First-principles data

formula	functional	remark	minimum activation energy for surface diffusion by hopping [eV]
one adsorbed Zr atom on an Cu(111) substrate	r2SCAN+rVV10	this method missed its lab check on barriers; functionals disagree on its spin	0.012